Computed values

- Y2NiSiO6 (P4/mmm): GGA-PBE E_form -2.5 eV per atom
- Hf2N2O (I4/mmm): r²SCAN E_form -2.5 eV per atom
- InBN2 (#187): DFT-LDA (remark: doubtful: it includes the strain energy of another functional's geometry) E_form 0.6 eV per atom
- HfZr2TiSi4 (#6): PET-OMat-S (machine-learned potential) E_form -0.9 eV per atom